Compound, Case, Functional, Remark, Result
the reaction Ru(acac)2(CO)2* → Ru(acac)2(CO)* + CO* on Ru/Si-terminated CsCl-type RuSi(110), acac: acetylacetonate, r²SCAN+rVV10//rev-vdW-DF2, the same calculation in rev-vdW-DF2 missed its lab check, energy barrier for the surface reaction from the adsorbed initial state 0.24 eV; E_TS relative to the gas-phase reactant -0.95 eV
C4* (star) → CCC* + C* on Ru(0001), star-C4: three bare carbon atoms around a fourth, r²SCAN+rVV10//rev-vdW-DF2, the same calculation in rev-vdW-DF2 missed its lab check, energy barrier for the surface reaction from the adsorbed initial state 0.69 eV